First-principles data

When TiBeB(0001) in P6₃/mmc is calculated with r2SCAN, the surface energy γ is 2.83 J/m2.
When K₂Pt₂V₂OS₇(010) in Pmn2₁ is calculated with r2SCAN+rVV10, the surface energy γ is 0.92 J/m2.
When Ca₅Au₂Sb(112) in I4/mcm is calculated with r2SCAN, the surface energy γ is 0.66 J/m2.
We ran r2SCAN on Ca₂NiHfO₆(112̄) in P2₁/c (no spin) and found that its surface energy γ is 1.65 J/m2.